First-principles data

r²SCAN run on VWCr (Cmcm) finished: shear modulus μ = 109 GPa, Young's modulus = 288 GPa, Poisson ratio (ν) = 0.32, density = 11.8 g/cc, modulus of hydrostatic compression = 263 GPa, universal anisotropy = 0.29
r²SCAN run on LaScCu3 (Cmcm, orthorhombic) finished: shear modulus μ = 17.1 GPa, Young's modulus = 47.7 GPa, Poisson ratio (ν) = 0.40, density = 6.42 g/cc, modulus of hydrostatic compression = 73.3 GPa, universal anisotropy = 0.78
r²SCAN run on Sr2Ag5Zn4 (Fmmm) finished: shear modulus μ = 21.7 GPa, Young's modulus = 58.2 GPa, Poisson ratio (ν) = 0.34, density = 6.91 g/cc, modulus of hydrostatic compression = 58.9 GPa, universal anisotropy = 0.40
r²SCAN run on Ca6Cu3N5 (P42mc) finished: shear modulus μ = 35.3 GPa, Young's modulus = 92.3 GPa, Poisson ratio (ν) = 0.31, density = 3.60 g/cc, modulus of hydrostatic compression = 79.8 GPa, universal anisotropy = 0.65
r²SCAN+rVV10 run on Y3Bi2Te (Immm) finished: shear modulus μ = 37.7 GPa, Young's modulus = 94.2 GPa, Poisson ratio (ν) = 0.25, density = 7.39 g/cc, modulus of hydrostatic compression = 62.7 GPa, universal anisotropy = 1.4
r²SCAN run on ordered PbZr0.5Ti0.5O3 (R3, rhombohedral) finished: shear modulus μ = 32.0 GPa, Young's modulus = 86.0 GPa, Poisson ratio (ν) = 0.34, density = 7.93 g/cc, modulus of hydrostatic compression = 88.5 GPa, universal anisotropy = 10; vs experiment: PbZr0.5Ti0.5O3 (alloy): shear modulus = 30 GPa (ceramic, sample possibly porous), bulk modulus = 76 GPa (ceramic, sample possibly porous)
r²SCAN run on Cu4Au2Al (Cmmm, orthorhombic) finished: shear modulus μ = 41.1 GPa, Young's modulus = 112 GPa, Poisson ratio (ν) = 0.36, density = 11.3 g/cc, modulus of hydrostatic compression = 133 GPa, universal anisotropy = 1.3
r²SCAN run on Mo2AlB2 (P4/mbm, tetragonal) finished: shear modulus μ = 166 GPa, Young's modulus = 415 GPa, Poisson ratio (ν) = 0.25, density = 7.38 g/cc, modulus of hydrostatic compression = 277 GPa, universal anisotropy = 0.19